Computed values

According to HSE06 on r2SCAN geometries, an O atom (neighbours Ga at 1.84 Å (which has 4 O), Ga at 1.90 Å (5 O), In at 2.13 Å (4 O); 3.03 Å from the defect) at interstitial H (charge -1; as H on metal; nearest metals In at 1.7 Å, Zn at 3.0 Å, Ga at 3.2 Å, Zn at 3.4 Å and Zn at 3.5 Å) in InGaZnO4 (amorphous, quench rate = 270 K/ps) (remark: such values missed their lab check; a learned potential made the glass; usually not the lowest form at this charge) has a NQCC C_Q for ¹⁷O of 6.60 MHz and an asymmetry ηQ of the quadrupole coupling tensor of 0.16.
According to ωB97X-D3(BJ), gaseous AlCl(NH2) (name: amidochloroaluminium) has a Hirshfeld atomic charge of Al of 0.41 e, a Hirshfeld atomic charge of Cl of -0.23 e, a Hirshfeld charge of the amido ligand of -0.17 e, a spin population (Hirshfeld) of the aluminum atom of 0.83, a spin population (Hirshfeld) of the chlorine atom of 0.09 and a Hirshfeld spin population on the NH2 ligand of 0.08.
According to PBE0-D3(BJ)//ωB97X-D3(BJ), the appearance of O⁺ from gaseous WOCl4(OH2) under electron impact (co-products: WCl4(OH2) + 2 e⁻) (remark: not checked against measurements) has a 0 K thermochemical limit for the reaction of 19.66 eV.
At the RPBE on rescaled r2SCAN geometries level, a freestanding 0.69 nm thick membrane with (111) surface orientation, made of TiAl [P4/mmm, #123] (hkl and uvw in the 4-atom cell basis, number of atomic layers = 3, temperature 300 K, transport direction [1-10]) (remark: not checked against measurements; functionals differ widely on its moments) shows a ballistic conductance per unit width G/W of 5.11 G₀/nm, a ballistic conductance per unit area of 0.564 ×10¹⁵ S/m², a conductance per unit cross section relative to bulk in the ballistic limit of 0.670, an electrical conductivity normalized to the bulk value for the same constant relaxation time of 0.423 and a relative contribution of the majority spin channel to the total ballistic conductance of 41 %.
According to transition-state theory on CCSD(T)//PBE0-D3(BJ), the gas-phase reaction SiMe3(OMe) + NH3 → SiMe3(NH2) + MeOH (remark: not checked against measurements; the barrier from the reactants' complex may be much higher) has a base-10 logarithm of the per-molecule reaction rate in s⁻¹ at 200 °C and p(co-reactant) = 100 Pa of -14.6, a base-10 logarithm of the per-molecule reaction rate in s⁻¹ at 300 °C and p(co-reactant) = 100 Pa of -11.6 and a base-10 logarithm of the per-molecule reaction rate in s⁻¹ at 400 °C and p(co-reactant) = 100 Pa of -9.6.
At the optB88-vdW//rev-vdW-DF2 level, the reaction CN* → C* + N* on Rh(111) precovered with 5.0 CH3C per nm² (1.01 nm² of surface per periodic cell) (remark: the same calculation in rev-vdW-DF2 missed its lab check on clean surfaces' barriers; the barrier may be too low, as DFT didn't follow the whole path) shows an intrinsic activation energy of the surface step, from the adsorbed reactant of 2.11 eV, a reverse barrier referenced to the products adsorbed separately of 1.93 eV and a change in transition-state energy from the clean surface, with both energies relative to the gas of 0.37 eV.
According to r2SCAN + T-matrix and Boltzmann transport, a Mg interstitial defect in cubic diamond (C) (N_defect = 1E+20 cm-3, zero defect charge) (remark: this method missed its lab check) has an average rate of phonon scattering by defects at 4 THz from bond-stiffness changes alone of 1.7 ns⁻¹, an average rate of phonon scattering by defects at 6 THz from bond-stiffness changes alone of 11 ns⁻¹, an average rate of phonon scattering by defects at 8 THz from bond-stiffness changes alone of 53 ns⁻¹, an average rate of phonon scattering by defects at 12 THz from bond-stiffness changes alone of 270 ns⁻¹, an average rate of phonon scattering by defects at 16 THz from bond-stiffness changes alone of 270 ns⁻¹ and an average rate of phonon scattering by defects at 24 THz from bond-stiffness changes alone of 210 ns⁻¹.
At the rev-vdW-DF2 level, loss of H from the side group of cyclo[C(C(CH)(CH2))CH(O)CHC(C)CHCH]* to the surface, giving cyclo[C(C(C)(CH2))CH(O)CHC(C)CHCH]* + H*, on Ru(0001) (remark: not checked against measurements) shows a surface reaction energy ΔE, each adsorbate in its own cell of -0.26 eV.
According to binary-encounter-Bethe (BEB) theory on Hartree-Fock orbitals with an ωB97M-V threshold, gaseous Ir(acac)(CO)2 (name: (acetylacetonato)dicarbonyliridium) (remark: not checked against measurements; Hartree-Fock's electronic state may differ from DFT's) has an electron-impact TICS at 70 eV of 23.7 Å², an electron-impact TICS at 100 eV of 23.8 Å², an electron-impact TICS at 200 eV of 19.9 Å², an electron-impact TICS at 500 eV of 12.2 Å² and an electron-impact TICS at 1000 eV of 7.50 Å².
According to HSE06+D3(BJ)//r2SCAN+rVV10, Pt_4/m-HfO2(-111) (clean surface) (most stable configuration found, no reaction with the surface) (remark: the same calculation in r2SCAN+rVV10 missed its lab check; rests on an intact structure that is metastable against reacting with the surface) has an energy released per atom when isolated adatoms aggregate into the cluster (positive if exothermic) of 1.23 eV.
According to detailed balance with unit sticking on rev-vdW-DF2, adsorbed TiF3 on N/Ti-terminated TiN(100) (remark: this method missed its lab check on binding energies) has a common logarithm of the desorption rate coefficient k_des in s⁻¹ at 200 °C of -9.7, a common logarithm of the desorption rate coefficient k_des in s⁻¹ at 300 °C of -4.9 and a common logarithm of the desorption rate coefficient k_des in s⁻¹ at 400 °C of -1.6.
According to binary-encounter-Bethe (BEB) theory on Hartree-Fock orbitals with an ωB97M-V threshold, gaseous LiCp (name: (cyclopentadienyl)lithium) (remark: not checked against measurements) has an electron-impact TICS at 10 eV of 0.975 Å², an electron-impact TICS at 12 eV of 1.91 Å², an electron-impact TICS at 15 eV of 3.36 Å², an electron-impact TICS at 20 eV of 6.06 Å², an electron-impact TICS at 30 eV of 9.87 Å² and an electron-impact TICS at 50 eV of 12.8 Å².
According to r2SCAN+rVV10//rev-vdW-DF2, splitting of chemisorbed AlH(CH3)Cl into adsorbed Al(CH3)Cl and a hydrogen adatom on Al-terminated Al3Ta(110) (remark: the same calculation in rev-vdW-DF2 missed its lab check; the top lies below the separated reactants or products) has an intrinsic activation energy of the surface step, from the adsorbed reactant of 0.51 eV and an ETS − E(gas-phase reactant) of -1.70 eV.
According to r2SCAN+rVV10, the reaction Si-N + HBr → Si-Br + H-N of one molecule with one Si-N bond in hydrogenated amorphous silicon carbonitride (SiCN:H) with 39% H (modelled as Si36N22C28H54) (at one 1.77 Å bond picked for a low transition state, with the attacked Si bonded to 1 H, 1 N and 2 C, and the leaving N to 1 H and 2 Si at angles of 114° and 121° to the bond) (remark: the glass is a bond-switching model) has a ZPE correction to the energy of the unreacted molecule next to the bond (relative to the free gas and bare glass) of 0.03 eV and a ZPE(products) − ZPE(free reactant molecule) − ZPE(empty glass) of 0.16 eV.
According to binary-encounter-Bethe (BEB) theory on Hartree-Fock orbitals with an ωB97M-V threshold, gaseous CH2Cl (name: chloromethyl radical) (remark: not checked against measurements) has a k_ion (Maxwellian electrons, kBT = 2 eV) of 1.8e-16 m³/s, a k_ion (Maxwellian electrons, kBT = 3 eV) of 1.3e-15 m³/s, a k_ion (Maxwellian electrons, kBT = 5 eV) of 8e-15 m³/s and a k_ion (Maxwellian electrons, kBT = 10 eV) of 4.1e-14 m³/s.
At the PBE0-D3(BJ)//ωB97X-D3(BJ) level, the gas-phase dissociation InMe2(nPr) → InMe(nPr) + CH3 (remark: not checked against measurements) shows a bond dissociation energy D_0 of 2.59 eV.
According to r2SCAN+rVV10, one CO molecule in hydrogenated amorphous silicon carbonitride (a-SiCN:H, 21 at.% H, Si46N32C26H28 cell) (in the ring of 11 Si, 7 C and 4 N atoms forming one cell's bottleneck, centered 1.87 Å from the closest atom of the undeformed glass, with a closest contact of 2.07 Å between O and H) (remark: not checked against measurements; the glass is a bond-switching model; for the intact gas, which may also react with the glass) has an energy barrier for permeation from the gas phase to the highest saddle point on the most favourable path through the glass of 0.49 eV and a zero-point energy correction to the permeation barrier of 0.04 eV.
At the r2SCAN meta-GGA level, Lu-substituted wurtzite Ga0.75Sc0.25N (8.33% cation-site substitution) (unstressed single-domain crystal, disorder represented by a single Ga32Sc12Lu4N48 quasirandom cell) (remark: not checked against measurements) shows an e33 of 1.79 C/m², an e31 of -0.53 C/m², an e15 of -0.24 C/m² and an effective piezoelectric stress coefficient e31,f of a clamped film of -1.46 C/m².
According to r2SCAN meta-GGA, substitutional Cl on the N site in wurtzite GaN [P6_3mc, #186] (ground-state structure at each charge state q) (remark: not checked against measurements) has a P_min (q = +2, EF at VBM), lowest principal value of the elastic dipole tensor Pij (P > 0 for expansion) of 14.2 eV, a median eigenvalue of Pij for q = +2 and EF = Ev (positive = lattice expansion) of 20.5 eV and an elastic dipole tensor, max. principal value (q = +2, EF at VBM, > 0 for expansion) of 20.5 eV.
At the r2SCAN+rVV10 level, wurtzite GaN co-doped with Zn (8.33% of cation sites) and Ti (8.33% of cation sites) ((0001) layer biaxially strained by 0%, one quasi-random Ga40Zn4Ti4N48 structure, one polar domain) (remark: not checked against measurements) shows an e33 of 0.90 C/m², an e31 of -0.43 C/m², an e15 of -0.26 C/m² and an effective piezoelectric stress coefficient e31,f of a clamped film of -0.70 C/m².
According to r2SCAN meta-GGA, an O atom (bonded to 1 In and 3 Zn; 2.57 Å from the defect) at interstitial H (charge -1; as H on metal; nearest metals In at 1.9 Å, In at 1.9 Å, In at 2.8 Å, Zn at 3.0 Å and Zn at 3.2 Å) in amorphous InGaZnO_x (In/Ga/Zn molar ratio 5/1/6) (remark: not checked against measurements; a learned potential made the glass; usually not the lowest form at this charge; without the cell's charged background, about 0.2 eV higher per unit of positive charge; with the core hole its sign may differ) has an initial-state contribution to the O 1s binding energy shift from the average over O atoms in the defect-free film of 0.07 eV and a ΔEB(O 1s, initial state) with respect to the same site in the defect-free cell of 0.01 eV.
At the HSE06 hybrid DFT level, Co on Mo's site beside a vacancy of S in free-standing monolayer 2H-MoS2 (remark: such values missed their lab check) shows a (+/0) thermodynamic transition level above the valence band edge of 0.41 eV, a (+/0) thermodynamic transition level below the conduction band edge of 1.81 eV, a charge-state transition energy E(+1/0) on the absolute vacuum scale of -5.96 eV, a (0/-) thermodynamic transition level above the valence band edge of 1.43 eV, a (0/-) thermodynamic transition level below the conduction band edge of 0.79 eV and a charge-state transition energy E(0/-1) on the absolute vacuum scale of -4.95 eV.
According to B3LYP-D4/C-PCM, the fourth intermediate in the aqueous cleavage of the Si-O bond of SiF3-OSiH3 (a cluster model of SiO2) by HO2⁻ (keeping its O-O bond) (3 further explicit waters, etchant at 1 mol/L, associative path; at this point: adduct) has a Si–O distance to the leaving group of 1.937 Å.
At the r2SCAN+rVV10 level, α-PbO2-type TiO2 with 4 F for O and 1 Ti vacancy in 8 formula units (lowest arrangement found, stress-free) (remark: this method missed its lab check; these methods wrongly put other TiO2 phases below rutile; the α-PbO2-type cell's phonons weren't tested) shows a relative energy (rutile = 0) of 6.5 meV per formula unit.
According to B2GP-PLYP-D3(BJ)//ωB97X-D3(BJ), gaseous Co(MeCp)(CO) (name: carbonyl(methylcyclopentadienyl)cobalt) (remark: spin-contaminated) has an IP_vert of 7.81 eV.
According to HSE06 hybrid DFT, a Mn interstitial defect in rutile TiO2 (remark: a lower state may be missing; less sure for a partly filled d or f shell; a charge may not be stable; an unsure finite-size correction; the host's gap is unsure; this method missed its lab check) has a (7+/4+) thermodynamic transition level above the valence band edge of 0.10 eV and a (7+/4+) thermodynamic transition level below the conduction band edge of 3.31 eV.
According to ωB97X-D3(BJ), the saddle point for the gas-phase Rh(CH2CHCH2)3 + AlCl3 → Rh(CH2CHCH2)2Cl + Al(CH2CHCH2)Cl2 ligand-exchange reaction (singlet PES, step 1/2) has a Rh-C internuclear distance for the bond broken in going from reactants to products of 2.29 Å, a rhodium-carbon bond order from Mayer analysis for the bond that the reaction breaks of 0.98, an Al-Cl internuclear distance for the bond broken in going from reactants to products of 2.15 Å, an aluminum-chlorine bond order from Mayer analysis for the bond that the reaction breaks of 1.00, a d(Rh–Cl) for the bond formed by the reaction of 3.57 Å and a Mayer bond order of the Rh–Cl bond formed in the reaction of 0.05.
According to CCSD(T)//ωB97X-D3(BJ), gaseous Al(iPr)2 (name: diisopropylaluminium) has an adiabatic ionization energy of 5.97 eV.
At the ωB97X-D3(BJ) level, gaseous GaF⁺ (doublet, cation of: gallium monofluoride) shows a Hirshfeld atomic charge of Ga of 1.16 e, a Hirshfeld atomic charge of F of -0.15 e, a spin population (Hirshfeld) of the gallium atom of 0.82 and a spin population (Hirshfeld) of the fluorine atom of 0.18.
According to PBE0-D3(BJ)//ωB97X-D3(BJ), the gas-phase ion-pair formation e⁻ + IrCl3(OH) → IrCl3⁺ + OH⁻ + e⁻ (remark: not checked against measurements; a ground state's spin is unsure) has a 0 K thermochemical limit for the reaction of 10.33 eV.
According to PBEsol (partly with r2SCAN force constants) + T-matrix and Boltzmann transport, substitutional Cl on the As site in cubic GaAs (1×10²⁰ cm⁻³ of defects in the +2 charge state, neglecting phonon-carrier scattering) (remark: the same calculation in r2SCAN missed its lab check on dopants that give free carriers; the defect's scattering is probably a little low) has an average rate of phonon scattering by defects at 0.5 THz from bond-stiffness changes alone of 0.16 ns⁻¹, an average rate of phonon scattering by defects at 1 THz from bond-stiffness changes alone of 3.8 ns⁻¹, an average rate of phonon scattering by defects at 1.5 THz from bond-stiffness changes alone of 79 ns⁻¹, an average rate of phonon scattering by defects at 2 THz from bond-stiffness changes alone of 31 ns⁻¹, an average rate of phonon scattering by defects at 3 THz from bond-stiffness changes alone of 25 ns⁻¹ and an average rate of phonon scattering by defects at 4 THz from bond-stiffness changes alone of 110 ns⁻¹.
At the ωB97X-D3(BJ) level, gaseous NbS2⁺ (singlet, cation of: niobium disulfide) shows a Hirshfeld atomic charge of Nb of 1.10 e and a Hirshfeld charge on each S atom of -0.05 e.